porous OSG (SiCOH) with CH3/Si = 2/3 (Si27C18O45H54 cell), reaction Si-O + HF → Si-F + H-O of one molecule with one Si-O bond, one bond selected for low ETS, r = 1.62 Å, θ(Si–O–Si) = 136°, nearest neighbors of attacked Si: 3 O and 1 C, of leaving O: 2 Si; r2SCAN on r2SCAN+rVV10 geometries (remark: not checked against measurements; the glass is a bond-switching model); initial-state energy (molecule next to the bond) referenced to the free gas and the bare glass -0.38 eV
SiO2 with an amorphous structure, reaction Si-O + CH3OH → Si-OCH3 + H-O of one molecule with one Si-O bond, attack on Si bonded to 4 O, cleaving one typical 1.63 Å bond to O that bridges 2 Si at 126°; PBE0-D3(BJ) on r2SCAN+rVV10 geometries (remark: not checked against measurements; a learned potential made the glass); initial-state energy (molecule next to the bond) referenced to the free gas and the bare glass 0.21 eV
a-SiCN:H with 39 at.% H (modeled as Si36N22C28H54), reaction Si-H + HF → Si-F + H2 of one molecule with one Si-H bond, one representative 1.49 Å bond, attacked Si coordinated by 1 H and 3 C, leaving H by 1 Si; r2SCAN on r2SCAN+rVV10 geometries (remark: not checked against measurements; the glass is a bond-switching model); initial-state energy (molecule next to the bond) referenced to the free gas and the bare glass -0.29 eV
amorphous carbon-doped silicon oxide (SiCOH) with a methyl/Si molar ratio of unity (represented by Si22C22O33H66), reaction Si-O + HCl → Si-Cl + H-O of one molecule with one Si-O bond, site selected as typical, Si–O distance 1.61 Å, first shell of 3 O and 1 C for the attacked Si and 2 Si for the leaving O, Si–O–Si = 149°; PBE0-D3(BJ) on r2SCAN+rVV10 geometries (remark: not checked against measurements; the glass is a bond-switching model); initial-state energy (molecule next to the bond) referenced to the free gas and the bare glass -0.48 eV
a-SiN:H with 20 at.% H (Si44N62H26 model), reaction Si-N + H2 → Si-H + H-N of one molecule with one Si-N bond, one scissile bond of 1.78 Å chosen for a low-energy product, 4 N around the attacked Si, 3 Si around the leaving N at 124° and 124° to the scissile bond; r2SCAN+rVV10 (remark: not checked against measurements; the glass is a bond-switching model); initial-state energy (molecule next to the bond) referenced to the free gas and the bare glass 0.05 eV
ZrO2 with an amorphous structure, reaction Zr-O + HCl → Zr-Cl + H-O of one molecule with one Zr-O bond, one scissile bond of 2 Å selected for a low-lying transition state, with 6 O around the target Zr and 2 Zr around the leaving O, whose other bond is at 146° to it; r2SCAN on r2SCAN+rVV10 geometries (remark: not checked against measurements; a learned potential made the glass; other bonds change too; the search is unsure in glasses with a metal); initial-state energy (molecule next to the bond) referenced to the free gas and the bare glass 1.23 eV
fluorinated silicate glass (SiOF) containing 7 at.% F (Si36F8O68 cell), reaction Si-F + H2 → Si-H + HF of one molecule with one Si-F bond, for one 1.59 Å bond picked to give a low-energy transition state, where F bonded to 1 Si is displaced from a four-coordinate Si (F at 1.59 Å, O at 1.61, 1.61 and 1.61 Å); PBE0-D3(BJ) on r2SCAN+rVV10 geometries (remark: not checked against measurements; the glass is a bond-switching model); initial-state energy (molecule next to the bond) referenced to the free gas and the bare glass -0.13 eV
Hf2Si2O5N2 with an amorphous structure, reaction Hf-O + H2O → Hf-OH + H-O of one molecule with one Hf-O bond, one bond selected for low E_product, r = 1.96 Å, θ(Hf–O–Hf) = 147°, nearest neighbors of attacked Hf: 6 O, of leaving O: 2 Hf; r2SCAN on r2SCAN+rVV10 geometries (remark: not checked against measurements; a learned potential made the glass; other bonds change too; the search is unsure in glasses with a metal); initial-state energy (molecule next to the bond) referenced to the free gas and the bare glass -1.55 eV
a-SiCN:H with 21 at.% H (modeled as Si46N32C26H28), reaction Si-C + H2O → Si-OH + H-C of one molecule with one Si-C bond, at one 1.92 Å bond picked for a low transition state, with the attacked Si bonded to 1 H, 1 N and 2 C, and the leaving C to 1 H and 3 Si at angles of 97°, 112° and 133° to the bond; r2SCAN on r2SCAN+rVV10 geometries (remark: not checked against measurements; the glass is a bond-switching model; this glass's gap and easiest reactions may be those of defects); initial-state energy (molecule next to the bond) referenced to the free gas and the bare glass -0.31 eV
hybrid organosilica glass (SiCOH) with CH2 substituted for one in four bridging oxygens (simulation cell Si32C16O48H32), reaction Si-C + HCl → Si-Cl + H-C of one molecule with one Si-C bond, scission of a representative 1.85 Å bond, with 2 O and 2 C around the attacked silicon and 2 H and 2 Si around the leaving carbon, whose other bonds lie 110°, 110° and 111° from it; r2SCAN+rVV10 (remark: not checked against measurements; the glass is a bond-switching model); initial-state energy (molecule next to the bond) referenced to the free gas and the bare glass -0.52 eV
silicon-rich hydrogenated amorphous silicon nitride (SiN:H) with 13% H (modelled as Si52N56H16), reaction Si-N + H2 → Si-H + H-N of one molecule with one Si-N bond, at one 1.79 Å bond picked for a low product, with the attacked Si bonded to 3 N and 1 Si, and the leaving N to 3 Si at angles of 111° and 128° to the bond; r2SCAN on r2SCAN+rVV10 geometries (remark: not checked against measurements; the glass is a bond-switching model); initial-state energy (molecule next to the bond) referenced to the free gas and the bare glass 0.28 eV
hydrogenated a-SiC containing 42 atom % H (Si40C44H60 supercell), reaction Si-CH3 + HF → Si-F + CH4 of one molecule with one Si-CH3 bond, single typical site: bond length 1.88 Å, Si under attack with 1 H and 3 C neighbors, departing C with 3 H and 1 Si neighbors at 109°, 111° and 115° to the bond; r2SCAN on r2SCAN+rVV10 geometries (remark: not checked against measurements; the glass is a bond-switching model); initial-state energy (molecule next to the bond) referenced to the free gas and the bare glass 0.28 eV
B/P co-doped amorphous silica (3 B and 2 P per 14 Si, Si28B6P4O75 supercell), reaction P-O + H2O → P-OH + H-O of one molecule with one P-O bond, local geometry of one site picked for a low-energy final state: 1.58 Å bond from the attacked P (4 O ligands) to the leaving O (bound to 1 P and 1 Si, 122° apart); r2SCAN+rVV10 (remark: not checked against measurements; the glass is a bond-switching model); initial-state energy (molecule next to the bond) referenced to the free gas and the bare glass -0.62 eV
Si40O40N18C10H14 model of amorphous SiOCN with 11 at.% hydrogen, reaction Si-O + H2 → Si-H + H-O of one molecule with one Si-O bond, at one 1.68 Å bond picked for a low transition state, with the attacked Si bonded to 2 O, 1 N and 1 C, and the leaving O to 2 Si at an angle of 153° to the bond; rev-vdW-DF2 on r2SCAN+rVV10 geometries (remark: not checked against measurements; the glass is a bond-switching model); initial-state energy (molecule next to the bond) referenced to the free gas and the bare glass -0.12 eV
Si36O75H6 model of amorphous SiO2 with a 1:6 OH-to-Si ratio, reaction Si-OH + H2O → Si-OH + H2O of one molecule with one Si-OH bond, at a representative 1.6 Å Si–O bond, with the attacked Si coordinated by 4 O, and the leaving O by 1 H and 1 Si at 126° to that bond; r2SCAN+rVV10 (remark: not checked against measurements; the glass is a bond-switching model; other bonds change too); initial-state energy (molecule next to the bond) referenced to the free gas and the bare glass -0.04 eV
Si30B8O72 model of borosilicate glass with four B for every 15 Si, reaction B-O + H2O → B-OH + H-O of one molecule with one B-O bond, at a representative 1.37 Å B–O bond, attacked B coordinated by 3 O, leaving O by 1 B and 1 Si, B–O–Si angle 130°; r2SCAN on r2SCAN+rVV10 geometries (remark: not checked against measurements; the glass is a bond-switching model; other bonds change too); initial-state energy (molecule next to the bond) referenced to the free gas and the bare glass -0.38 eV
Al2SiO5 with an amorphous structure, reaction Al-O + HF → Al-F + H-O of one molecule with one Al-O bond, for one representative 1.75 Å Al–O bond, attacked Al coordinated by 4 O, leaving O by 3 Al, at 93° and 146° to the breaking bond; rev-vdW-DF2 on r2SCAN+rVV10 geometries (remark: not checked against measurements; a learned potential made the glass; the search is unsure in glasses with a metal); initial-state energy (molecule next to the bond) referenced to the free gas and the bare glass -0.47 eV
Al2O3 with an amorphous structure, reaction Al-O + NH3 → Al-NH2 + H-O of one molecule with one Al-O bond, single reaction site picked for a low TS: breaking bond 1.88 Å, first shell of attacked Al 5 O, first shell of leaving O 3 Al, angles to the bond at leaving atom 94° and 131°; rev-vdW-DF2 on r2SCAN+rVV10 geometries (remark: not checked against measurements; a learned potential made the glass; other bonds change too; the search is unsure in glasses with a metal); initial-state energy (molecule next to the bond) referenced to the free gas and the bare glass -0.64 eV
amorphous Si2N2O, reaction Si-N + H2O → Si-OH + H-N of one molecule with one Si-N bond, at one 1.79 Å bond picked for a low transition state, with the attacked Si bonded to 4 N, and the leaving N to 3 Si at angles of 93° and 156° to the bond; r2SCAN on r2SCAN+rVV10 geometries (remark: not checked against measurements; a learned potential made the glass); initial-state energy (molecule next to the bond) referenced to the free gas and the bare glass -0.22 eV
Si32P4O74 supercell representing PSG with Si/P = 8, reaction P-O + HF → P-F + H-O of one molecule with one P-O bond, at a representative 1.57 Å P–O bond, attacked P coordinated by 4 O, leaving O by 1 P and 1 Si, P–O–Si angle 132°; r2SCAN on r2SCAN+rVV10 geometries (remark: not checked against measurements; the glass is a bond-switching model); initial-state energy (molecule next to the bond) referenced to the free gas and the bare glass -0.22 eV
amorphous SrTiO3, reaction Ti-O + H2O → Ti-OH + H-O of one molecule with one Ti-O bond, at one 1.96 Å bond picked for a low product, with the attacked Ti bonded to 5 O, and the leaving O to 2 Ti and 1 Sr at angles of 103° and 121° to the bond; r2SCAN on r2SCAN+rVV10 geometries (remark: not checked against measurements; a learned potential made the glass; other bonds change too; the search is unsure in glasses with a metal); initial-state energy (molecule next to the bond) referenced to the free gas and the bare glass 0.22 eV
sp²-bonded a-BN, reaction B-N + H2 → B-H + H-N of one molecule with one B-N bond, for one representative 1.45 Å B–N bond, attacked B coordinated by 3 N, leaving N by 3 B, at 116° and 130° to the breaking bond; rev-vdW-DF2 on r2SCAN+rVV10 geometries (remark: not checked against measurements; the glass is a bond-switching model); initial-state energy (molecule next to the bond) referenced to the free gas and the bare glass 1.26 eV
Si28B24N54C8H10 model of amorphous SiBCN with 8 at.% hydrogen, reaction Si-N + H2 → Si-H + H-N of one molecule with one Si-N bond, one representative scissile bond (1.77 Å), attacked Si centre bound to 4 N, leaving-group N bound to 1 B and 2 Si at 110° and 130° to the scissile bond; r2SCAN on r2SCAN+rVV10 geometries (remark: not checked against measurements; the glass is a bond-switching model; this glass's gap and easiest reactions may be those of defects); initial-state energy (molecule next to the bond) referenced to the free gas and the bare glass -0.06 eV
a-SiOₓ (x = 1.5, Si44O66 model), reaction Si-O + H2O → Si-OH + H-O of one molecule with one Si-O bond, one bond selected for low E_product, r = 1.63 Å, θ(Si–O–Si) = 153°, nearest neighbors of attacked Si: 4 O, of leaving O: 2 Si; r2SCAN on r2SCAN+rVV10 geometries (remark: not checked against measurements; the glass is a bond-switching model); initial-state energy (molecule next to the bond) referenced to the free gas and the bare glass -0.45 eV